SiH(NMe2)3 adsorbed on amorphous SiO2 with 4.1 OH per nm², coverage 0.69 per nm², intact by r2SCAN+rVV10 (remark: this method missed its lab check; one small patch, and a learned potential made the glass; the surface is metastable, as it has a lower form) → adsorption energy (negative if bound) -1.26 eV